Simulation summary

Compound & Space group & Method & Remark & Formation energy [eV per atom] \\
\hline
AlTlBi2 & I-42d & HSE06 & - & 0.1 \\
YTiN & P4/nmm & LDA & doubtful: it includes the strain energy of another functional's geometry & -1.3 \\
Na2MgSiTe4 & I-42m & MACE-MPA-0 (machine-learned potential) & - & -0.6 \\
Zn3Ga & R-3m & GAM & doubtful: it relaxed to a cell whose proportions differ from the given one's by over 8% & -0.1 \\
Ti3Ru4Al & R-3m & SCAN & - & -0.9 \\
WRu2Cu & Pmmm & PET-MAD-S 1.6 (machine-learned potential) & - & 0.1 \\
LiCuGa2Se4 & I-42m & AM05 & doubtful: it includes the strain energy of another functional's geometry & -0.7 \\
Cr8AlIn & P-1 & PBEsol & not the ground state; doubtful: it relaxed to a cell whose proportions differ from the given one's by over 8% & 0.1 \\
NiAu4Cu & P4/mmm & HSE06 & - & 0.0 \\
Pt4Cd & R-3m & PET-OMAD-S (machine-learned potential) & - & -0.1 \\
lithium monoboride & P6_3/mmc & r2SCAN+SOC & - & -0.2 \\
VMoSb4 & Cm & AM05 & - & -0.1 \\
Cu2GaAlO4 & Pmma & BLYP+D3 & - & -1.8 \\
AlB3P2Sb2 & Cmm2 & LDA & doubtful: it includes the strain energy of another functional's geometry & 0.2 \\
NaAgPtF6 & P312 & r2SCAN & - & -1.8 \\
KPbF3 & Pmmn & PET-MAD-S 1.6+D3(BJ) (machine-learned potential) & - & -2.7 \\
In3Li & Pm-3m & LDA & - & -0.2 \\
Sr3SnSe4 & Pm-3m & r2SCAN & - & -1.9 \\
CaPd2Zn2 & I4/mmm & LDA & - & -0.5 \\
CuYTe2 & R3m & HSE06+D3(BJ) & - & -0.8 \\
Ga3AlN2As2 & R3m & LDA & doubtful: it includes the strain energy of another functional's geometry & -0.3 \\
AlSbSe3 & C2/m & MACE-MPA-0+D3(BJ) (machine-learned potential) & - & -0.5 \\
Ga5N2As3 & Imm2 & HSE06 & - & -0.2 \\
YIn2AlN4 & I-4 & LDA & - & -0.9 \\
LiAl2S3I & Cm & r2SCAN & - & -1.3 \\
bismuth antimonate & I4_1/a & RPA@r2SCAN & - & -1.4 \\
Sc4In2O & I4/mmm & r2SCAN & - & -1.3 \\
WNb2Mo3 & Amm2 & HSE06 & - & -0.1 \\
Ca4Cu4SbAs3 & I4mm & LDA & - & -0.8 \\
SrMgPt2Si2 & P-3m1 & PET-OMAD-S (machine-learned potential) & - & -0.9 \\
Nb2CuC & R-3m & HSE06 & - & -0.3 \\
YMgRh2Ge2 & P-3m1 & PET-OMat-S (machine-learned potential) & - & -0.8 \\